{"compound": "Al3 C4 Hf1 Nb1", "space_group": "P-6m2, no. 187", "method": "PET-OMat-S (machine-learned potential)", "elastic stiffness coefficient c44 [GPa]": 156.9}
{"compound": "ordered Sn0.5Ge0.5S2", "system": "two-dimensional structure, +1% uniaxial strain in its plane, at right angles to a shortest lattice vector", "method": "PBE", "electron affinity χ [eV]": 5.62}
{"compound": "Co2 Pd1 Ru1 Si8", "space_group": "P2/m, no. 10", "method": "PBEsol", "D(E) averaged from about 0.4 eV below to about 0.4 eV above EF [states/eV per atom]": 0.343}
{"compound": "Hf1 O6 Ru1 Sr2", "space_group": "P4/mmm, no. 123", "system": "at 10 GPa", "method": "r²SCAN", "D(E) averaged from about 0.2 eV below to about 0.2 eV above EF [states/eV per atom]": 0.413}